Compound	Symmetry	Theory	Magnetic moment [μB per atom]
Ti2TaVC4	P63/mmc	PBEsol	0.0
Ni7GeO12	R3	r2SCAN+U	0.4
Sr2LaAgHf2Zr2O12	P1	r2SCAN	0.0
Bi2Sn2Te3	R-3m	r2SCAN+rVV10	0.0